First-principles data

compound, symmetry, system, method, change of the net moment by a vacancy [μB]
Ca3Ir, Pnma, neutral Ir vacancy, r2SCAN, 0.00
rhombohedral AuCl3La4, R-3m, neutral Cl vacancy, r²SCAN+rVV10, 0.00